First-principles data

Q: What does DFT (r2SCAN) give for Ni₇Pd₅ [C2/m, no. 12]?
A: The ⟨q_Bader⟩(Ni) is 0.20 e and the ⟨q_Bader⟩(Pd) is -0.27 e.

Task: estimate the DFT (r2SCAN) result for Ti4MnBi2 [I4/mcm].
Answer: ⟨q_Bader⟩(Ti) 1.07 e, ⟨q_Bader⟩(Mn) -1.72 e and ⟨q_Bader⟩(Bi) -1.27 e

Task: estimate the DFT (r2SCAN) result for Ti₂Ni₃Al [P4/mmm, no. 123].
Answer: ⟨q_Bader⟩(Ti) 1.36 e, ⟨q_Bader⟩(Ni) -1.44 e and ⟨q_Bader⟩(Al) 1.60 e

Task: estimate the DFT (r2SCAN) result for Hf3NiRhPdAl3 [P-6].
Answer: ⟨q_Bader⟩(Hf) 1.60 e, ⟨q_Bader⟩(Ni) -3.06 e, ⟨q_Bader⟩(Rh) -2.65 e, ⟨q_Bader⟩(Pd) -2.36 e and ⟨q_Bader⟩(Al) 1.09 e